{"formula": "ZrSiP2", "sg": "Pm", "xc": "LDA", "density of states within about 0.4 eV of the Fermi level [states/eV per atom]": 0.109}
{"formula": "Hf₄TiV₂N₇", "sg": "R3m", "case": "point defect Nb_Hf (site 4 of 4), 25% Nb", "xc": "HSE06", "remark": "not the ground state; doubtful", "density of states within about 0.4 eV of the Fermi level [states/eV per atom]": 0.341}
{"formula": "Ba11CaSi24", "sg": "R-3m", "xc": "PBEsol", "density of states within about 0.4 eV of the Fermi level [states/eV per atom]": 0.534}
{"formula": "Mg₂NiS₂O₂", "sg": "Cmmm", "xc": "PBEsol+U", "density of states within about 0.4 eV of the Fermi level [states/eV per atom]": 0.227, "spin polarisation near the Fermi level [%]": -1.25, "largest spin moment on one atom [μB]": 1.537}
{"formula": "Ti₃Zn₃N", "sg": "Fd3̄m", "case": "point defect Mo_Ti, 1 in 12", "xc": "PBEsol", "density of states within about 0.4 eV of the Fermi level [states/eV per atom]": 0.646}
{"formula": "LaPd₇", "sg": "Fm3̄m", "case": "point defect Ce_La, 1 in 4", "xc": "PBEsol", "density of states within about 0.4 eV of the Fermi level [states/eV per atom]": 1.059}
{"formula": "MnRhPt6", "sg": "I4/mmm", "case": "neutral Pt vacancy (site 1 of 2), 32-atom cell", "xc": "PBEsol", "density of states within about 0.4 eV of the Fermi level [states/eV per atom]": 1.103, "spin polarisation near the Fermi level [%]": -0.62, "net spin moment of the cell [μB]": 0.241, "largest spin moment on one atom [μB]": 3.901}
{"formula": "gamma2-Mn5Al8", "sg": "R3m", "case": "Pd substituting for Al (next to 9 Al and 3 Mn), 1 in 16", "xc": "r2SCAN", "density of states within about 0.4 eV of the Fermi level [states/eV per atom]": 0.435, "spin polarisation near the Fermi level [%]": -33.57, "largest spin moment on one atom [μB]": 3.404}
{"formula": "MnFe₄Co₃", "sg": "R3̄m", "case": "point defect Fe_Mn⁰, 32-atom cell", "xc": "r2SCAN", "density of states within about 0.4 eV of the Fermi level [states/eV per atom]": 0.418, "spin polarisation near the Fermi level [%]": -27.01, "net spin moment of the cell [μB]": 76.63, "largest spin moment on one atom [μB]": 3.263}
{"formula": "Pd₇Au", "sg": "Fm3̄m", "case": "point defect Cu_Pd (next to 2 Au and 10 Pd), 1 in 28", "xc": "rev-vdW-DF2", "density of states within about 0.4 eV of the Fermi level [states/eV per atom]": 1.477}
{"formula": "TiAl₂", "sg": "P6₃/mmc", "case": "point defect Mn_Ti, 1 in 12", "xc": "LDA", "density of states within about 0.4 eV of the Fermi level [states/eV per atom]": 0.510, "spin polarisation near the Fermi level [%]": 0.02, "net spin moment of the cell [μB]": 2.342, "largest spin moment on one atom [μB]": 3.494}
{"formula": "Zr₃O", "sg": "P6₃22", "case": "point defect Pb_Zr, 1 in 18", "xc": "HSE06", "density of states within about 0.4 eV of the Fermi level [states/eV per atom]": 0.483}
{"formula": "Y6ZnTe3S2", "sg": "C2/m", "case": "Cl substituting for S, 1 in 6", "xc": "PBEsol", "density of states within about 0.4 eV of the Fermi level [states/eV per atom]": 0.456}
{"formula": "CaYSeS", "sg": "R3m", "case": "point defect Ca_Y⁰, 28-atom cell", "xc": "LDA", "density of states within about 0.4 eV of the Fermi level [states/eV per atom]": 0.327}
{"formula": "ordered NbW₀.₅Mo₀.₅S₄", "sg": "Pm", "xc": "r²SCAN+D3(BJ)", "density of states within about 0.4 eV of the Fermi level [states/eV per atom]": 0.445}
{"formula": "Cs₂AgPbCl₆", "sg": "I4/m", "xc": "BLYP", "density of states within about 0.4 eV of the Fermi level [states/eV per atom]": 0.153}